Calculated properties

tetragonal NiMgH4 (I4/mcm) by r2SCAN → calculated density 3.17 g/cc, ΔE vs. competing phases 166 meV per atom, cohesive energy 2.64 eV/atom
Lu4O5 (C2) by r2SCAN → formation energy per atom -3.51 eV/atom
orthorhombic Be4Si2O9H2 (Cmc2_1) by r2SCAN → formation energy per atom -2.67 eV/atom
triclinic Ni9CuO10 (P-1), (2-21) face by r²SCAN+U → E_surf 1.07 J/m2
monoclinic WVSi2 (Pm) by r2SCAN (remark: the magnetic order is undecided) → max. atomic moment 1.21 Bohr magnetons, magnetic polarization J 0.00 T, abs((N_↑ − N_↓)/(N_↑ + N_↓)) at EF 0.00 %, energy change from FM to the most stable non-FM ordering -4 meV per magnetic atom
orthorhombic WFeBa3N5 (Pnma) by r2SCAN → cell volume per atom 18.4 Å3/atom
monoclinic ZnV5P4O16 (C2/m) by r²SCAN+U → B0 152 GPa
monoclinic WYO4 (P2/c) by r²SCAN+U → max. atomic moment 0.39 Bohr magnetons, magnetic polarization J 0.00 T, energy change from FM to the most stable non-FM ordering -4.7 meV per magnetic atom